wurtzite AlN (P6_3mc), -1% biaxial strain in the (10-10) plane by revPBE+D3(BJ) => hole mass (harmonic mean over directions) 0.686 m_e, energy relative to the unstrained cell 2.596 meV/atom, mean in-plane stress, positive in tension -4.121 GPa
In2GaAlS6 (P-6m2), at 0.5 GPa by GLLB-SC => hole mass (harmonic mean over directions) 1.161 m_e